Calculated properties

DFT (LDA) gives Pd (Fm-3m) a N(E) within ~0.2 eV of EF of 2.114 states/eV per atom and a mean carrier speed at the Fermi energy of 2.999 10⁵ m/s.

DFT-r2SCAN predicts that KIn2CAs (No. 99) (fixed KIn2CP cell) (remark: doubtful) has a N(E) within ~0.2 eV of EF of 0.100 states/eV per atom.

DFT (LDA) gives NaLaTi2Se6 (No. 38) (remark: doubtful) a N(E) within ~0.2 eV of EF of 0.163 states/eV per atom.

DFT-r2SCAN predicts that Co2GaAl (No. 123) (uniaxial strain ∥ [110]: +1%) has a N(E) within ~0.2 eV of EF of 0.459 states/eV per atom and a mean carrier speed at the Fermi energy of 2.477 10⁵ m/s.

DFT (LDA) predicts that Bi2SbGaTe6 (No. 8) (under biaxial strain of +1% in the (100) plane) (remark: doubtful) has a N(E) within ~0.2 eV of EF of 0.131 states/eV per atom.

LAK predicts that EuSrVO4 (No. 107) (remark: doubtful) has a N(E) within ~0.2 eV of EF of 0.531 states/eV per atom and a spin polarisation of the electronic states near the Fermi level of 99.97 %.

DFT (LDA) gives VSnS4 (P-3m1) (remark: doubtful) a N(E) within ~0.2 eV of EF of 0.338 states/eV per atom and a spin polarisation of the electronic states near the Fermi level of 69.28 %.

DFT-PBEsol predicts that niobium phosphide (No. 187) has a N(E) within ~0.2 eV of EF of 0.286 states/eV per atom and a mean carrier speed at the Fermi energy of 3.080 10⁵ m/s.

DFT-PBE predicts that LiScFe2O4 (P4/mmm) has a N(E) within ~0.2 eV of EF of 0.454 states/eV per atom, a spin polarisation of the electronic states near the Fermi level of -58.78 % and a largest atomic spin magnetic moment of 2.617 μB.

RPBE predicts that MoNbS4 (P-6m2) (+2.4% biaxial strain in the (0001) plane, other dimensions held) has a N(E) within ~0.2 eV of EF of 0.459 states/eV per atom.

DFT-PBE predicts that nickel monosilicide (No. 59) (uniaxial strain ∥ [010]: +3.6%) has a N(E) within ~0.2 eV of EF of 0.287 states/eV per atom, a mean carrier speed at the Fermi energy of 5.610 10⁵ m/s, a ΔE vs. the undeformed cell of 2.960 meV/atom and an applied uniaxial stress (σ > 0 for tension) of 2.643 GPa.

DFT-PBEsol gives PdAu (R-3m) (+2.4% biaxial strain in the (0001) plane, other dimensions held) a N(E) within ~0.2 eV of EF of 0.677 states/eV per atom, a mean carrier speed at the Fermi energy of 4.862 10⁵ m/s, a ΔE vs. the undeformed cell of 21.38 meV/atom and an average in-plane stress (tensile positive) of 8.489 GPa.

SCAN gives RuBNP (No. 187) a N(E) within ~0.2 eV of EF of 0.496 states/eV per atom and a mean carrier speed at the Fermi energy of 3.301 10⁵ m/s.

WC predicts that AgInBi (No. 44) (+2% [010] uniaxial strain, lateral dimensions fixed) has a N(E) within ~0.2 eV of EF of 0.427 states/eV per atom and a mean carrier speed at the Fermi energy of 9.269 10⁵ m/s.

DFT-PBEsol gives NiHI (No. 194) (fixed VHI cell) (remark: doubtful) a N(E) within ~0.2 eV of EF of 0.785 states/eV per atom.

GFN1-xTB (tight binding) gives Ge3C (No. 115) (sheared by +2.4% between the [100] and [001] axes) a N(E) within ~0.2 eV of EF of 0.063 states/eV per atom, a ΔE vs. the undeformed cell of 1.641 meV/atom and a shear stress τ of 1.212 GPa.

DFT-r2SCAN predicts that Sn3P2 (No. 224) has a N(E) within ~0.2 eV of EF of 0.323 states/eV per atom.

LDA (VWN) predicts that PtReS4 (P2/m) has a N(E) within ~0.2 eV of EF of 0.552 states/eV per atom.

rev-vdW-DF2 predicts that beta-tin has a N(E) within ~0.2 eV of EF of 0.526 states/eV per atom and a mean carrier speed at the Fermi energy of 11.97 10⁵ m/s.

DFT-PBEsol gives Tl2OsCl3Br3 (No. 42) a N(E) within ~0.2 eV of EF of 0.495 states/eV per atom, a spin polarisation of the electronic states near the Fermi level of -94.25 % and a largest atomic spin magnetic moment of 1.246 μB.

DFT-PBEsol predicts that CsCl-type InRh (Pm-3m) has a N(E) within ~0.2 eV of EF of 0.565 states/eV per atom and a mean carrier speed at the Fermi energy of 4.038 10⁵ m/s.

DFT-PBEsol gives FeNiB2 (No. 26) (uniaxial strain ∥ [010]: -0.8%) (remark: doubtful) a N(E) within ~0.2 eV of EF of 0.227 states/eV per atom.

DFT-PBEsol predicts that RhNi2Cu2Al5 (No. 8) (sheared by +3% between the [001] and [010] axes) has a N(E) within ~0.2 eV of EF of 0.360 states/eV per atom, a ΔE vs. the undeformed cell of 2.556 meV/atom and a shear stress τ of 2.004 GPa.

DFT-r2SCAN predicts that ZrIr4Hg (No. 216) has a N(E) within ~0.2 eV of EF of 0.838 states/eV per atom.

DFT (LDA) gives TaVN2 (P-6m2) (at 3 GPa) a N(E) within ~0.2 eV of EF of 0.111 states/eV per atom.

DFT-PBE predicts that CSi7 (No. 8) (under biaxial strain of +1.5% in the (001) plane) has a N(E) within ~0.2 eV of EF of 0.052 states/eV per atom.

DFT-r2SCAN predicts that Pd2Au3Ag (No. 12) has a N(E) within ~0.2 eV of EF of 0.314 states/eV per atom.

DFT-r2SCAN predicts that purple plague (AuAl2) (No. 225) has a N(E) within ~0.2 eV of EF of 0.294 states/eV per atom and a mean carrier speed at the Fermi energy of 11.26 10⁵ m/s.

DFT-r2SCAN gives silver orthoborate (No. 155) (+2.4% [0001] uniaxial strain, lateral dimensions fixed) (remark: doubtful: the average over energy may be far from the value at the Fermi level itself, and can even change the other way) a N(E) within ~0.2 eV of EF of 0.208 states/eV per atom.

DFT-r2SCAN predicts that Ti2Ta2Si3Ge (Pmm2) (+3.6% biaxial strain in the (001) plane) has a N(E) within ~0.2 eV of EF of 0.477 states/eV per atom.

DFT (LDA) gives copper gallium oxide (No. 36) (remark: doubtful) a N(E) within ~0.2 eV of EF of 0.167 states/eV per atom.

DFT-PBEsol predicts that dyscrasite (Ag3Sb) (No. 25) has a N(E) within ~0.2 eV of EF of 0.288 states/eV per atom and a mean carrier speed at the Fermi energy of 9.444 10⁵ m/s.